DFT results

* a Si vacancy near the interface of nitrided SiO2 on the polar faces of 4H-SiC, 3.2 Å into the 4H-SiC from interface 1, the Si face, (0001), of 4H-SiC against nitrided SiO2, at a site bonded to 4 C: hybrid DFT (HSE06) (remark: one site in one model; this method missed its lab check) vertical level above valence band of 4H-SiC (charge -2 to -3) 3.13 eV, relaxation energy after the vertical transition (charge -2 to -3) 0.36 eV, vertical level above valence band of 4H-SiC (charge -3 to -2) 2.43 eV, relaxation energy after the vertical transition (charge -3 to -2) 0.34 eV, mass-weighted displacement ΔQ between the charge states (-2/-3) 0.8 amu^½ Å
* C at an interstitial site near the interface between (0001)-oriented 4H-SiC and its Al2O3 overlayer, 4.4 Å into the amorphous Al2O3 from interface 2, the C face, (000-1), of 4H-SiC against Al2O3, bonded to 1 Al + 2 O at charge +2, bonded to 3 Al + 1 O at charge -2: hybrid DFT (HSE06) (remark: one site in one model; a metastable level; includes a wider rearrangement of the stack; not converged with the cell's size; this method missed its lab check) vertical level above valence band of 4H-SiC (charge +2 to +1) 3.43 eV, relaxation energy after the vertical transition (charge +2 to +1) 1.37 eV, vertical level above valence band of 4H-SiC (charge +1 to +2) 0.51 eV, relaxation energy after the vertical transition (charge +1 to +2) 1.55 eV, mass-weighted displacement ΔQ between the charge states (+2/+1) 2.1 amu^½ Å